Crystal, Space group, Method, RPA mass density [g/cm3], expt.
scheelite SrWO4, I41/a, derived from the RPA on the volume (on r2SCAN's orbitals), 6.36, "density = 6.35 g/cm³ (scheelite, calculated from X-ray cell)"
thortveitite-type indium pyrosilicate, -, derived from the RPA on the volume (on r2SCAN's orbitals), 5.01, density = 5112 kg/m³
ThTe, Pm-3m, derived from the RPA on the volume (on r2SCAN's orbitals), 10.57, "density = 10.65 g/cm³ (CsCl type, X-ray density)"
CuGa₂AsTe₂, "I-4m2, No. 119", derived from the RPA on the volume (on r2SCAN's orbitals), 5.76, -
SrSi₇N₁₀, "Pc, No. 7", derived from the RPA on the volume (on r2SCAN's orbitals), 3.298, -
tetragonal barium molybdate(VI), -, derived from the RPA on the volume (on r2SCAN's orbitals), 4.93, density = 4.975 g/cm³ (298 K)
ZrNbC₂, "R-3m, No. 166", derived from the RPA on the volume (on r2SCAN's orbitals), 7.23, -
RbLiTe, "P4/nmm, No. 129", derived from the RPA on the volume (on r2SCAN's orbitals), 3.871, -
Si5O(PO4)6, R-3, derived from the RPA on the volume (on r2SCAN's orbitals), 2.816, -
B1 barium monoselenide, -, derived from the RPA on the volume (on r2SCAN's orbitals), 4.987, density = 5.02 g/cm³ (B1)
HfCuSi₂, "P4/nmm, No. 129", derived from the RPA on the volume (on r2SCAN's orbitals), 8.21, -
MoNi₉Ga₂, "P4/mmm, No. 123", derived from the RPA on the volume (on r2SCAN's orbitals), 9.15, -
Rb₄H₄Te₂O₁₀·10H₂O, "P-1, No. 2", derived from the RPA on the volume (on r2SCAN's orbitals), 2.938, -
orthorhombic magnesium silicon nitride, -, derived from the RPA on the volume (on r2SCAN's orbitals), 3.138, "density = 3140 kg/m³ (ceramic, 300 K)"
CrB-type YSi, Cmcm, derived from the RPA on the volume (on r2SCAN's orbitals), 4.54, density = 4.5 g/cm³ (Bf)
LiSnS₂, "R-3m, No. 166", derived from the RPA on the volume (on r2SCAN's orbitals), 4.19, -
Tl₂BaTe₂, "P-3m1, No. 164", derived from the RPA on the volume (on r2SCAN's orbitals), 6.596, -
Mg5O4(OH)2, P-3m1, derived from the RPA on the volume (on r2SCAN's orbitals), 3.171, -
SiPN3, Cc, derived from the RPA on the volume (on r2SCAN's orbitals), 3.001, -
MnCoSi2, P21, derived from the RPA on the volume (on r2SCAN's orbitals), 6.25, -
Sr₄H₇, "Pm, No. 6", derived from the RPA on the volume (on r2SCAN's orbitals), 3.308, -
CuInSiTe₄, "I-4, No. 82", derived from the RPA on the volume (on r2SCAN's orbitals), 5.67, -
pyrite-type SiN₂, -, derived from the RPA on the volume (on r2SCAN's orbitals), 4.246, -
Zn₂SiTe₄, "I-4, No. 82", derived from the RPA on the volume (on r2SCAN's orbitals), 5.41, -